DFT results

Zr3N2 (R-3c), dilute Y solute / r²SCAN / ΔH$_{sol}$(Y on Zr site) 0.66 eV / ΔH$_{sol}$(Y on Zr site) at saturation 0.98 eV / volume change per Y atom substituting for Zr 4.6 Å3